DFT results

PBEsol gives InSb2 (P6/mmm) a formation energy per atom of 0.07 eV per atom. SevenNet-0 (machine-learned potential) gives Mo2RhCo (Pmmn) a volume per atom of 14.0 Å³/atom. HSE06 predicts that BaMg3Ag2 (P6/mmm) has an average DOS within approximately ±0.4 eV of the Fermi level of 0.481 states/eV per atom. r²SCAN predicts that YLuBiO2 (Cmmm) (superlattice period 1 + 1) has a mean interatomic distance between lutetium and its 4 nearest neighbouring atoms of 2.186 Å. HSE06 predicts that AlTe (Fm-3m) (remark: doubtful: it includes the strain energy of another functional's geometry) has a formation energy per atom of -0.26 eV per atom. PBEsol predicts that SnPbTe2 (P-6m2) (4 + 4 superlattice) has a computed E_gap of 0.00 eV. TASK gives SnSeS (I212121) (superlattice period 1 + 1) an electron band mass of 0.59 m_0. HSE06+D3 predicts that HfTiS4 (P-3m1) (superlattice period 3 + 3) has a computed E_gap of 1.10 eV. HISS gives HfCr2 (Fd-3m) a volume per atom of 14.3 Å³/atom. PBEsol gives WC-type MoN (P-6m2) an average DOS within approximately ±0.4 eV of the Fermi level of 0.542 states/eV per atom. PBEsol predicts that Ti2ZnN (Cmcm) has an average DOS within approximately ±0.4 eV of the Fermi level of 0.546 states/eV per atom. r²SCAN gives LaYAu2O4 (P-6m2) (superlattice period 2 + 2) a volume per atom of 18.0 Å³/atom. r²SCAN+D3(BJ) predicts that AlSbGa2Se4Te2 (R3m) (superlattice period 2 + 2) has a volume per atom of 26.5 Å³/atom. PET-OMat-S+D3(BJ) (machine-learned potential) gives GeSeS (P-4m2) (2 + 2 superlattice) a Voigt–Reuss–Hill shear modulus of 20.01 GPa, an aggregate Young's modulus Y (VRH) of 51.57 GPa, a highest zone-center phonon frequency of the computed cell of 416.2 cm-1 and a Hill-averaged Poisson ratio of 0.288. SOGGA gives AgAuIn4 (P-3m1) (4 + 4 superlattice) an average DOS within approximately ±0.4 eV of the Fermi level of 0.342 states/eV per atom. MS2 predicts that Mn2CoIn (F-43m) (remark: not the ground state) has a computed E_gap of 0.00 eV.